| Formula | Symmetry | Method | Remark | Result |
|---|---|---|---|---|
| CuAgAu2 | Pmm2 | r2SCAN meta-GGA | - | mean Bader basin volume V_Bader of Cu 12.2 Å^3; mean Bader basin volume V_Bader of Ag 14.9 Å^3; mean Bader basin volume V_Bader of Au 18.7 Å^3 |
| Cs3O6Rb2Re | C2/m, no. 12 | r2SCAN meta-GGA | - | Cs 5p orbital occupancy per atom 5.9; centroid of the occupied Cs 5p PDOS (E_VBM = 0) -8.02 eV; Rb 4p orbital occupancy per atom 6.0; centroid of the occupied Rb 4p PDOS (E_VBM = 0) -9.93 eV; Re 5d orbital occupancy per atom 3.9; centroid of the occupied Re 5d PDOS (E_VBM = 0) -4.10 eV |
| AsOF | Pna21 | HSE06 hybrid DFT | - | calculated bandgap 5.4 eV |
| Mn6Sn6Tb | P6/mmm, no. 191 | r2SCAN meta-GGA | - | free-carrier plasma energy without interband screening 3.75 eV; smallest principal Drude plasma energy ħω_p 3.28 eV; lowest plasmon excitation energy 14.68 eV; plasmonic figure of merit −ε′/ε″ at 633 nm 0.20; total solar absorptance of an opaque surface 39 %; T_vis of a 10 nm film 26 % |
| YMg2Au4Al | R-3m | r2SCAN meta-GGA | - | plasma frequency ωp 5.68 eV; root-mean-square Fermi velocity 8.20 ×10⁵ m/s; figure of merit ρ0λ 13.0 ×10⁻¹⁶ Ω m²; lowest plasma frequency ωp 5.50 eV; ωp,max 5.76 eV; ρλ product along the best axis 12.8 ×10⁻¹⁶ Ω m² |
| CoMnNb | Imma, no. 74 | r2SCAN meta-GGA | - | magnetization M 0.0 Bohr magnetons per atom |
| lithium dysprosium double tungstate | P2/c, no. 13 | HSE06 hybrid DFT | 4f levels left out | calculated lowest direct bandgap 5.22 eV; calculated band gap in the presence of spin-orbit coupling 5.07 eV; calculated smallest direct gap including spin–orbit coupling (SOC) 5.18 eV |
| O6PdPr2Zn | P2_1/c, no. 14 | r2SCAN meta-GGA | - | minimum palladium–oxygen bond distance d_min 2.01 Å; minimum zinc–oxygen bond distance d_min 2.05 Å; minimum praseodymium–oxygen bond distance d_min 2.39 Å |
| KBiIn2Cl6 | R3 | r2SCAN meta-GGA | - | Eg (r2SCAN, no SOC) 3.00 eV |
| Ca5LaZn6 | Cmmm, no. 65 | r2SCAN meta-GGA | - | Im ε_inter at ħω = 3 eV 5.9; Im ε_inter at ħω = 5 eV 3.9 |
| C18H36B20Cu2 | P-1, no. 2 | r2SCAN+rVV10 | - | calculated lowest direct bandgap 3.32 eV |
| pyrite-type lead dioxide | - | r2SCAN meta-GGA | - | plasma frequency ωp 0.50 eV; root-mean-square Fermi velocity 1.91 ×10⁵ m/s; figure of merit ρ0λ 514 ×10⁻¹⁶ Ω m² |
| MoNbS3 | P2_1/m, no. 11 | r2SCAN meta-GGA | - | mean Bader basin volume V_Bader of Nb 13.2 Å^3; mean Bader basin volume V_Bader of Mo 12.9 Å^3; mean Bader basin volume V_Bader of S 20.3 Å^3 |
| AuLa3 | Pnma, no. 62 | r2SCAN meta-GGA | - | mean atomic volume 34 Å³ per atom |
| CaLaSn2 | Amm2, no. 38 | r2SCAN meta-GGA | - | Im ε_inter at ħω = 0.5 eV 23; Im ε_inter at ħω = 0.75 eV 25; Im ε_inter at ħω = 1 eV 28; Im ε_inter at ħω = 1.25 eV 9.3; Im ε_inter at ħω = 1.5 eV 10; Im ε_inter at ħω = 2 eV 15 |
| InS3Sc | Cmc2_1, no. 36 | r2SCAN+rVV10 | - | elastic modulus c11 105 GPa; elastic modulus c12 19.8 GPa; elastic modulus c13 36.5 GPa; elastic modulus c22 42.6 GPa; elastic modulus c23 15.1 GPa; elastic modulus c33 121 GPa |